## ZnAg3La4 in P4/mmm, indium atom occupying a zinc lattice site (In_Zn), 1 in 4
HSE06 results
substitutional energy: -0.51 eV

## chalcopyrite copper aluminium disulphide, phosphorus atom occupying an aluminum lattice site (P_Al), 1 in 8
vdW-DF results
remark: doubtful: it includes the strain energy of another functional's geometry
substitutional energy: 4.24 eV

## Ti4ZrHfN6 in P3m1, oxygen atom occupying a nitrogen lattice site (O_N) (site 2 of 6), 1 in 24
HSE06 results
substitutional energy: -1.28 eV

## Co3Ti2Y in P4/mmm, hafnium atom occupying a titanium lattice site (Hf_Ti), 1 in 8
HSE06 results
remark: doubtful: the cells may be in different spin or electronic states, so their differences needn't come from the stated change
substitutional energy: -8.84 eV

## Hf2Ge in I4/mcm, sodium atom occupying a hafnium lattice site (Na_Hf), 1 in 16
MS0 results
remark: doubtful: it includes the strain energy of another functional's geometry
substitutional energy: 3.32 eV

## TiTa2C3 in P-3m1, nitrogen atom occupying a carbon lattice site (N_C) (site 4 of 4), 1 in 24
SCAN+rVV10 results
remark: doubtful: it includes the strain energy of another functional's geometry
substitutional energy: -1.12 eV

## NiBiTe in P3m1, In substituting for Bi, 1 in 9
r2SCAN results
substitutional energy: 0.07 eV

## HfSb in P213, niobium atom occupying a hafnium lattice site (Nb_Hf), 1 in 16
PET-OMAD-S (machine-learned potential) results
substitutional energy: 0.68 eV

## Ti2MoCo in Fm-3m, V substituting for Ti, 1 in 16
PBEsol results
substitutional energy: 0.10 eV

## δ-tungsten mononitride in P-6m2, lanthanum atom occupying a tungsten lattice site (La_W), 1 in 18
r2SCAN results
remark: doubtful
substitutional energy: -1.38 eV

## C15 Ir2Yb, lutetium atom occupying an ytterbium lattice site (Lu_Yb), 1 in 8
OFR2 results
remark: doubtful: it includes the strain energy of another functional's geometry
substitutional energy: -0.58 eV

## Nb3Ta3Hf2C8 in C2/m, manganese atom occupying a hafnium lattice site (Mn_Hf), 1 in 4
r2SCAN results
substitutional energy: 3.37 eV

## Hg3Cd5S8 in P3m1, tellurium atom occupying a sulfur lattice site (Te_S) (site 3 of 8), 1 in 24
PBEsol+D3(BJ) results
remark: doubtful: it includes the strain energy of another functional's geometry
substitutional energy: 0.93 eV

## Cu3AsS4 in I-42m, In substituting for Cu (site 1 of 2), 1 in 12
TM results
remark: doubtful: it includes the strain energy of another functional's geometry
substitutional energy: 0.24 eV

## Hf2ScYP4 in P2/m, antimony atom occupying a phosphorus lattice site (Sb_P) (next to 3 Hf, 1 Sc and 2 Y), 1 in 16
r2SCAN+SOC results
remark: doubtful: it includes the strain energy of another functional's geometry
substitutional energy: 2.13 eV

## SnPtLa in P31m, indium atom occupying a tin lattice site (In_Sn), 1 in 9
optB88-vdW results
remark: doubtful: it includes the strain energy of another functional's geometry
substitutional energy: 0.04 eV